Relaxed structures from a DFT study of the gas-phase oxidative addition Cu(acac) + HI → CuH(acac)I; acac: acetylacetonate

They can include metastable forms and fragments. Learned potentials proposed many of the starting structures.

A free molecule (5 C, 1 Cu, 8 H, 1 I and 2 O atoms, triplet), relaxed in ωB97X-D3(BJ):
17
pbc="F F F"
Cu 1.364 -0.518 -1.79
C 0.829 -1.22 2.279
H 0.822 -2.32 2.234
H 1.836 -0.913 2.6
H 0.087 -0.876 3.011
C 0.569 -0.674 0.9
O 1.408 -1.042 0.013
C -0.533 0.166 0.671
H -1.178 0.407 1.515
C -0.861 0.702 -0.585
C -2.078 1.578 -0.739
H -2.609 1.725 0.209
H -1.766 2.553 -1.144
H -2.755 1.12 -1.476
O -0.203 0.51 -1.661
H 2.771 0.459 -2.269
I 2.297 -1.657 -3.766

The reactants' complex (5 C, 1 Cu, 8 H, 1 I and 2 O atoms, singlet), relaxed in ωB97X-D3(BJ):
17
pbc="F F F"
Cu 1.853 -0.351 -1.221
C -0.223 -1.983 2.043
H 0.593 -1.975 2.782
H -1.159 -1.679 2.53
H -0.32 -3.017 1.677
C 0.157 -1.086 0.882
O 1.232 -1.412 0.288
C -0.688 0.001 0.571
H -1.571 0.12 1.2
C -0.521 0.955 -0.459
C -1.565 2.043 -0.605
H -1.072 3.024 -0.517
H -2.368 1.97 0.141
H -1.999 1.987 -1.615
O 0.429 1.006 -1.299
I 3.783 -0.443 -2.742
H 3.44 0.842 -3.658
